Compound, Space group, System, Functional, Remark, Result
YSn2, No. 63, "at the r2SCAN equilibrium geometry, lattice constants ordered c < a < b", r2SCAN + Boltzmann transport with a constant mean free path, not checked against measurements, "relative resistivity change in a transverse magnetic field (orbital effect, averaged over three axes, B times mean free path of 100 T nm) 1.9 %; relative resistivity change in a transverse magnetic field (orbital effect, averaged over three axes, B times mean free path of 1000 T nm) 44 %; three-axis-averaged longitudinal orbital magnetoresistance at Bλ = 100 T·nm 1.1 %; three-axis-averaged longitudinal orbital magnetoresistance at Bλ = 1000 T·nm 22 %"
"InGaZnO4 (amorphous, low density, 4.75 g/cm³)", -, "O atom (bonded to 2 In and 1 Ga at 1.83 to 2.22 Å), quenched sample no. 7, free of defects", LAK on r2SCAN geometries, "such values missed their lab check; a learned potential made the glass; the sign means little, as η is near 1", ¹⁷O quadrupole coupling constant (C_Q) -2.87 MHz